DFT results

1. a shorted capacitor of polar (Pca21) Hf0.5Zr0.5O2 (001) between Ti-ended TiN(111) electrodes, 8 cation planes thick, ordered alloy, rock-salt TiN strained to fit the film, abrupt single-domain model, polarization counted from cubic fluorite, with La in place of all the outermost cations and 1/2 O removed for each outermost cation at its top interface, polarized away from the top interface: LDA on r²SCAN+rVV10 geometries (remark: not checked against measurements; the film became distorted at an interface) out-of-plane electric field in the film (negative if it opposes the polarization) -7.4 MV/cm